Calculated properties

Crystal; Space group; System; Theory; Remark; Result
N diffusion along the coincidence interface of Ir(111) with N-terminated WC-type TaN(0001); -; matched at 16:13 surface cells, rotated by 13.9°, TaN strained by 2.7% and 2.7%; r2SCAN; "this method missed its lab check; an idealized interface; some host atoms leave their sites in the lowest form"; "activation energy for diffusion along [-101] (including any defect formation energy) 1.18 eV; activation energy for diffusion along [1-21] (including any defect formation energy) 1.18 eV; change in diffusion activation energy from bulk to boundary (direction of lowest activation energy) -1.08 eV; lowest grain-boundary diffusion activation energy relative to bulk, including the segregation energy -2.60 eV"
β-Si3N4; -; Si-site vanadium, charge -1, spin 1, about Cs symmetry, nucleus: Si with 4 N at 1.68 to 1.75 Å, 2.95 Å from the atom with the most spin; PBEsol on HSE06 geometries; the isotropic part lacks core polarization; "²⁹Si isotropic hyperfine coupling constant -15.3 MHz; axial spin-dipolar term b of the ²⁹Si A-tensor (A∥ = a_iso + 2b) -0.66 MHz"
Ti5Si3 film grown by thermal ALD from sequential TiI4 and Si3H8 exposures, in that order, on Si/Ti-terminated Ti5Si3(0001); -; doses: 10 Pa for 2 s then 100 Pa for 10 s, with 5 s purges; a mean-field microkinetic model on r²SCAN+rVV10//rev-vdW-DF2 (worse than guessing on published processes); "this model missed its lab check; some by-products' volatility is assumed; no growth of Ti5Si3; that may be false, as this functional puts deposition too far uphill"; "net Si growth per cycle at 100 °C 0.00 atoms/nm²; net Ti growth per cycle at 100 °C 0.00 atoms/nm²; net Si growth per cycle at 200 °C 0.00 atoms/nm²; net Ti growth per cycle at 200 °C 0.00 atoms/nm²; net Si growth per cycle at 300 °C 0.19 atoms/nm²; net Ti growth per cycle at 300 °C 0.094 atoms/nm²"
polar orthorhombic (Pca21) HfO2 with Gd on 6.25% of the cation sites and compensating vacancies on 1.56% of the O sites; -; (111) film at -2% biaxial strain, one quasi-random Hf30Gd2O63 cell, uniform polarization reversal with oxygen crossing the cation planes, through Pbcm; r²SCAN+rVV10; 4f levels left out; "transition-state cell volume normalised by the number of cation sites 32.30 Å³; calculated E_gap (at the transition state) 3.75 eV"
wurtzite GaN; P6_3mc, no. 186; N-site P next to a Ga vacancy (PN–VGa), net spin 1 μB at charge -2 and 0 μB at charge -3; HISS; "the same atoms are lower as another defect; this method missed its lab check"; "charge-state transition level (−2/−3) referenced to the VBM 3.18 eV; charge-state transition level (−2/−3) under the CBM 0.88 eV"
the reaction CH3CH2CH* → CH3CH2C* + H* on Si-terminated HfSi(210) (axes b < c < a); -; -; rev-vdW-DF2; not checked against measurements; reaction energy at infinite separation of the adsorbed species 0.40 eV
hafnon (HfSiO4); -; Si-site Al next to a Si-on-Hf antisite (AlSi–SiHf), charge -2, spin 1/2, about C1 symmetry; DD-PBE0 on HSE06 geometries; -; "net spin magnetization summed over all Al sites 0.00 electrons; net spin magnetization summed over all Hf sites 0.01 electrons; net spin magnetization summed over all O sites 0.35 electrons; net spin magnetization summed over all Si sites 0.64 electrons"
amorphous ternary oxide containing indium and zinc in a mole ratio of 5 to 1; -; "O atom (bonded to 3 In and 1 Zn; 2.98 Å from the defect) at an O vacancy with one H 2.8 Å away (charge -1; as H on metal; the missing O was bonded to 2 In and 1 Zn; the metals nearest to the vacant site are In at 1.8 Å, Zn at 1.9 Å, In at 2.5 Å, Zn at 2.7 Å and In at 3.6 Å)"; LAK on r²SCAN geometries; "such values missed their lab check; a learned potential made the glass; it may ionize in a larger cell; metals trap two of the electrons, and in HSE06 such forms are almost never as stable as charge +1"; ¹⁷O C_Q 3.46 MHz
CH3OH adsorbed on a (111) iridium surface already carrying 1.9 acetylacetonate groups per square nanometer; -; 1.61 nm² cell, acac: acetylacetonate; r²SCAN+rVV10//rev-vdW-DF2; "the same calculation in rev-vdW-DF2 missed its lab check on clean surfaces; the clean surface's cell may differ in width"; adsorption energy difference from the bare surface (positive if weaker) -0.12 eV
Re; P6_3/mmc, no. 194; one carbon atom captured by a single vacancy; r2SCAN; not checked against measurements; "log10 of the vacancy-to-host-atom ratio at which half of the carbon is trapped at 100 °C -8.4; log10 of the vacancy-to-host-atom ratio at which half of the carbon is trapped at 400 °C -5.1; log10 of the vacancy-to-host-atom ratio at which half of the carbon is trapped at 800 °C -3.6"
the aqueous cleavage of the Si-H bond of SiH2(OH)-H by water; -; 3 further explicit waters, in pure water, associative path; LC-ωPBE-D3(BJ)/SMD//B3LYP-D4; this method missed its lab check; "relative Gibbs energy of the pre-reactive complex (25 °C, separated reactants as zero) 11.4 kJ/mol; ΔGIM relative to the sum of the isolated reactants (adduct intermediate, T = 25 °C) 90.7 kJ/mol; free energy of the Si–H cleavage/H-transfer transition state TS2 at 25 °C relative to the reactants at infinite separation 108.6 kJ/mol; G(product complex) − G(separated reactants) at 25 °C -69.7 kJ/mol"
Pd monomer at a close-packed step on Rh(100); -; -; PBEsol; the same calculation in r2SCAN+rVV10 missed its lab check on metal adatoms; adsorption energy of the adatom attached to the step from the lower terrace, free-atom reference (negative = bound) -4.635 eV
bare a-Al2O3 surface; -; Cl atom (bonded to Si) of intact adsorbed SiH2Cl2, coverage 0.90 per nm²; r²SCAN on r²SCAN+rVV10 geometries; "one small patch, and a learned potential made the glass; at best metastable, as a reacted form is lower"; "Q_Bader of Cl (ground state) -0.74 e; Bader charge on core-ionised Cl, counting the hole's positive charge 0.05 e; adsorbate's uptake of Bader electrons in response to core ionisation (overstates the charge transfer) 0.09"
rutile GeO2 (P42/mnm) with Cl/(Cl+O) = 2.08% (1.5×10²¹ cm⁻³); -; periodic array of neutral dopants, at the undoped r2SCAN lattice, no spin-orbit coupling; LAK on r²SCAN geometries; not checked against measurements; "penetration of the Fermi level into the rigid conduction band of the undoped host filled with as many electrons 1.263 eV; rigid-band density of states at the Fermi level of the undoped host at the same electron concentration 2.3e+21 per eV per cm³"
initially bare hexagonal La2O3(0001) surface with 2 Br in place of each of 5.8 O per nm²; -; reaction O(surface) + 2 HBr(g) → 2 Br(surface) + H2O(g), 1.20 nm² cell; HSE06//r²SCAN+rVV10; "not checked against measurements; a rebuilt layer, which a real surface needn't reach"; "integral reaction energy at this coverage, averaged from zero coverage -2.97 eV; coverage-averaged reaction energy, 3.3 nm⁻² → this coverage -2.88 eV"
interstitial oxygen near the SiO2-on-Si0.5Ge0.5(001) interface, Si0.5Ge0.5 strained to Si; -; 3.7 Å into the amorphous SiO2 from interface 2, bonded to 1 O + 1 Si at charge 0, bonded to 2 Si at charge -2; HISS; "one site in one model; not converged with the cell's size; its depth differs with its charge; the same calculation in HSE06 missed its lab check"; effective electron correlation energy, U_eff, of the defect in charge state -1 0.13 eV
clean (111) surface of platinum; -; "O atom (in O2; bonded to O, and to Pt of the surface) of reacted O3 (split into O2 (on Pt) and O (on Pt)), coverage 0.94 per nm²"; PBEsol ΔSCF on r²SCAN+rVV10 geometries; other products may be lower; O 1s binding energy (referenced to the Fermi level, calibrated to one measured line) 530.84 eV
amorphous ternary oxide containing gallium and zinc in a mole ratio of 1 to 2; -; "11 O atoms (those within 4 Å of the defect) at an O vacancy (charge 0; the missing O was bonded to 1 Ga and 2 Zn; nearest metals Zn at 1.3 Å, Ga at 1.6 Å, Zn at 2.2 Å, Zn at 3.4 Å and Ga at 3.4 Å)"; r2SCAN; "not checked against measurements; a learned potential made the glass"; mean initial-state chemical shift in O 1s binding energy with respect to the same sites in the defect-free host 0.02 eV
amorphous SiO2 surface with 4.1 OH groups per square nanometer; -; "reaction O-H* + O-GaCl2* → (O)2GaCl* + HCl (later ligand exchange; following O-H* + GaCl3 → O-GaCl2* + HCl; the grafted Ga is bonded to one O and one OH of the surface), 1.45 nm² cell"; r²SCAN+rVV10; "not checked against measurements; one patch of a glass that a learned potential made"; ΔE_rxn,sep at the best site found 1.80 eV
gaseous Ni(acac)2; -; name: bis(acetylacetonato)nickel; G0W0@ωB97X-D3(BJ)//ωB97X-D3(BJ); "not checked against measurements; a ground state's spin is unsure; spin-contaminated"; "vertical ionization energy from occupied level 19 (counted from the HOMO, degenerate levels as one) 14.3 eV; vertical ionization energy from occupied level 20 (counted from the HOMO, degenerate levels as one) 14.6 eV; vertical ionization energy from occupied level 21 (counted from the HOMO, degenerate levels as one) 14.9 eV; vertical ionization energy from occupied level 22 (counted from the HOMO, degenerate levels as one) 15.0 eV; vertical ionization energy from occupied level 23 (counted from the HOMO, degenerate levels as one) 15.2 eV; vertical ionization energy from occupied level 24 (counted from the HOMO, degenerate levels as one) 16.0 eV"
reactant adduct in the vapor-phase protolysis step Ga(OH)2F + H2O → Ga(OH)3 + HF; -; singlet; PBE0-D3(BJ)//ωB97X-D3(BJ); not checked against measurements; enthalpy change from the free reactants at 298 K -75.2 kJ/mol
ordered Hf0.5Zr0.5O2; Pc, no. 7; Zr-site La next to an O vacancy (LaZr–VO), on the O site with 1 Hf + 2 Zr neighbours at a mean 2.11 Å, net spin 0 μB at charge +1 and 1 μB at charge 0; r2SCAN; "the host also self-traps holes; such barriers missed their lab check, and real ones can be far lower"; "classical hole-capture energy barrier from the crossing of the configuration-coordinate curves, initial charge 0 1.31 eV; Marcus barrier for valence-band hole capture by the 0 charge state 1.05 eV"
a-In–Ga–Zn–O with cation ratio In:Ga:Zn = 2:3:1; -; "In atom (bonded to 6 O; 3.50 Å from the defect) at an O vacancy with one H 2.0 Å away (charge -1; as H on metal; the missing O was bonded to 1 In and 2 Ga; the metals nearest to the vacant site are In at 1.5 Å, Ga at 2.0 Å, Ga at 2.6 Å, Zn at 3.3 Å and Ga at 3.4 Å)"; HSE06 on r²SCAN geometries; "such values missed their lab check, which had only other elements; a learned potential made the glass; it may ionize in a larger cell; metals trap two of the electrons, and in HSE06 such forms are almost never as stable as charge +1"; ¹¹⁵In NMR quadrupolar coupling parameter C_Q -107 MHz
Ag on Ti's site in amorphous TiB2; -; mean over sites; r2SCAN; a learned potential made the glass; "q_Bader(Ag) -0.06 e; Bader atomic volume of Ag 15.5 Å³; magnetic moment of Ag 0 Bohr magnetons; distance from Ag to its nearest neighbor 2.27 Å"